Simulation summary

AsGe2PRu4Sr2 [Amm2], +1% (100) biaxial strain
functional: HSEsol+SOC
mean density of states in a window of roughly ±0.2 eV centred on EF: 0.319 states/eV per atom
ΔE vs. the undeformed cell: 2.365 meV per atom
half-trace of the in-plane stress tensor (compression negative): 2.058 GPa

La3OSn [Pm-3m], -1.6% (001) biaxial strain
functional: GGA-PBEsol
mean density of states in a window of roughly ±0.2 eV centred on EF: 0.950 states/eV per atom
ΔE vs. the undeformed cell: 6.591 meV per atom
half-trace of the in-plane stress tensor (compression negative): -2.758 GPa

CGaV2 [P6_3/mmc], +3% (0001) biaxial strain
functional: optB86b-vdW
mean density of states in a window of roughly ±0.2 eV centred on EF: 0.605 states/eV per atom
ΔE vs. the undeformed cell: 20.23 meV per atom
half-trace of the in-plane stress tensor (compression negative): 8.747 GPa

Y2Ru2Zn [Immm]
functional: LDA (VWN)
mean density of states in a window of roughly ±0.2 eV centred on EF: 0.875 states/eV per atom

AlGeNi [F-43m]
functional: GGA-PBEsol
mean density of states in a window of roughly ±0.2 eV centred on EF: 0.342 states/eV per atom
mean carrier speed at the Fermi energy: 8.937 10⁵ m/s
intraband plasma frequency ωp (isotropic average): 7.215 eV
⟨ρλ⟩ (orientational average): 8.910 10⁻¹⁶ Ω m²

Mo4Nb2W3 [P-3m1], +0.5% (0001) biaxial strain
functional: GGA-PBEsol
mean density of states in a window of roughly ±0.2 eV centred on EF: 0.506 states/eV per atom
ΔE vs. the undeformed cell: 1.072 meV per atom
half-trace of the in-plane stress tensor (compression negative): 1.972 GPa

S2Se4Ti3 [P3m1], +1% (0001) biaxial strain, out-of-plane dimension fixed
functional: rVV10
mean density of states in a window of roughly ±0.2 eV centred on EF: 0.285 states/eV per atom
ΔE vs. the undeformed cell: 1.807 meV per atom
half-trace of the in-plane stress tensor (compression negative): 1.338 GPa

NbRu2Ta2W [Cmmm], external pressure of 20 GPa
functional: GGA-PBEsol
mean density of states in a window of roughly ±0.2 eV centred on EF: 0.644 states/eV per atom

L12 MnNi3 [Pm-3m], -2% uniaxial strain along [110]
functional: HSE
mean density of states in a window of roughly ±0.2 eV centred on EF: 0.311 states/eV per atom
degree of spin polarisation around EF: -24.19 %
maximum site-projected spin moment: 3.930 Bohr magnetons
ΔE vs. the undeformed cell: 2.950 meV per atom
longitudinal stress in uniaxial tension (+) or compression (−): -4.551 GPa
experimental value: unstrained MnNi3 (Pm-3m): ordered moment 3.2 μB (for Mn, ordered alloy)

Co2LiSn [Fm-3m], fixed Co2FeSn cell
functional: HSE
mean density of states in a window of roughly ±0.2 eV centred on EF: 0.269 states/eV per atom
degree of spin polarisation around EF: -23.11 %
maximum site-projected spin moment: 1.858 Bohr magnetons

Ta2MoN3 [R32], +2% uniaxial strain along [0001]
functional: WC
mean density of states in a window of roughly ±0.2 eV centred on EF: 0.402 states/eV per atom

W3VCN [Imm2], +3% biaxial strain in the (010) plane, other dimensions held
functional: r²SCAN+rVV10
mean density of states in a window of roughly ±0.2 eV centred on EF: 0.410 states/eV per atom